Calculated properties

* diamond (C), beryllium-vacancy complex, charge -3, spin 1/2, about Cs symmetry, nucleus: C with 4 C at 1.49 to 1.55 Å, 1.49 Å from the atom with the most spin, mean of 2 alike: DD-PBE0 on HSE06 geometries isotropic ¹³C hyperfine coupling constant -10.4 MHz, axial component b of the carbon-13 hyperfine tensor (A∥ = a + 2b) 0.80 MHz, spin density integrated over the atom's Voronoi cell -0.003 electrons
* 3C-SiC in F4̄3m, No. 216, boron-for-silicon substitution paired with an aluminum-for-silicon substitution, 3C polytype, charge -1, spin 1/2, about Cs symmetry, nucleus: C with 1 B at 1.86 Å and 3 Si at 1.88 to 1.89 Å, 2.74 Å from the atom with the most spin: DD-PBE0 on HSE06 geometries isotropic ¹³C hyperfine coupling constant 51.6 MHz, axial component b of the carbon-13 hyperfine tensor (A∥ = a + 2b) 14.8 MHz, spin density integrated over the atom's Voronoi cell 0.147 electrons